Calculated properties

* TiRhIrZn (F-43m): r²SCAN reflectance (450 nm) 49 %, reflectance (550 nm) 44 %, reflectance (633 nm) 54 %, reflectance (650 nm) 55 %